Compound  Case  Method  Work function [eV]
petříčekite (copper diselenide)  (010) slab, 15.3 Å film  PBE+D3(BJ)  4.98